Calculated properties

rhombohedral TiTaC₂(101̄4) (R3̄m) by r²SCAN → non-dissociative H₂O adsorption energy with the r2SCAN functional -0.59 eV
VWAsP (Pmn21), (011) surface by r²SCAN → non-dissociative H₂O adsorption energy with the r2SCAN functional -1.02 eV
orthorhombic ScMg₃Au₂(010) (Pmc2₁) by r²SCAN → non-dissociative H₂O adsorption energy with the r2SCAN functional -0.71 eV
Ti3GaN (Pm-3m), (100) surface by r²SCAN → non-dissociative H₂O adsorption energy with the r2SCAN functional -0.99 eV